Simulation summary

Crystal; Case; Theory; Remark; Mean energy of the second-lowest Ti d level in the conduction band (above the valence band edge) [eV]; Bottom of the second-lowest Ti d level in the conduction band (above the valence band edge) [eV]; Top of the second-lowest Ti d level in the conduction band (above the valence band edge) [eV]; Filling of the second-lowest Ti d level in the conduction band [%]; Share on Ti of the second-lowest Ti d level in the conduction band [%]
ZnO (P63mc) with Ti on 2.08% of the Zn sites (8.8×10²⁰ cm⁻³); periodic array of neutral dopants, at the undoped r2SCAN lattice, no spin-orbit coupling; r2SCAN meta-GGA; not checked against measurements; 2.96; 2.92; 3.02; 0.0; 65
Ti-doped InGaZnO4 (R3m, 11.1% of Ga sites substituted, 1.4×10²¹ cm⁻³); crystal with Ga and Zn in separate layers, periodic array of neutral dopants, at the undoped r2SCAN lattice, no spin-orbit coupling; LAK on r2SCAN geometries; not checked against measurements; 3.78; 3.53; 4.20; 0.0; 74
SnO2:Ti (P42/mnm, 6.25% of the Sn sublattice, [Ti] = 1.7×10²¹ cm⁻³); periodic array of neutral dopants, at the undoped r2SCAN lattice, no spin-orbit coupling; LAK on r2SCAN geometries; not checked against measurements; 3.61; 3.49; 3.66; 0.0; 82